Computed values

We ran r²SCAN on the (001) surface of SmCo2Si2 (space group I4/mmm) (another cut, no spin) and found that its surface energy is 1.9 J m⁻².